{"formula": "2,2,6,6-tetramethyl-3,5-heptanedione (enol) adsorbed on amorphous SiO2 with 4.1 F per nm²", "case": "coverage 0.69 per nm², intact", "xc": "r2SCAN+rVV10", "remark": "one small patch, and a learned potential made the glass; the surface is metastable, as it has a lower form", "nearest nonbonded approach of adsorbate H to surface O [Å]": 2.40, "largest C-C bond length change, adsorbed minus free molecule [Å]": 0.013}